Task: estimate the r2SCAN result for ordered ZnSn0.5Ge0.5N2 (Pmn2_1).
Answer: formation energy per atom -0.20 eV atom⁻¹

Q: What does r2SCAN give for As2 B1 Rb3 (C2/c)?
A: The formation energy per atom is -0.50 eV atom⁻¹.

Q: What does r2SCANh give for infinite-layer CaCuO2?
A: The formation energy per atom is -2.02 eV atom⁻¹.

Q: What does r2SCAN+rVV10 give for C3 Cs2 O9 Sr2 (I2_13)?
A: The formation energy per atom is -2.30 eV atom⁻¹.